1. Zn4SeO7 (F-43m): PET-MAD-S 1.6 (machine-learned potential) volume 12.3 Å³/atom
2. WTeO6 (P4/mmm), at 3 GPa: PET-OMat-S (machine-learned potential) volume 13.9 Å³/atom